Formula & Symmetry & Case & Functional & Calculated electronic band gap [eV] \\
\hline
In$_{2}$AuSb & #38 & - & DFT (PBEsol) & 0.00 \\
hafnium sesquioxide & #12 & +0.75% uniaxial deformation along [010] & hybrid DFT (HSE06) & 0.00 \\
Sr4MgS5 & I4/mmm & - & AM05 & 2.35 \\
Ag3PO4 & P-43n & +1.6% uniaxial strain along [001] & TASK & 1.34 \\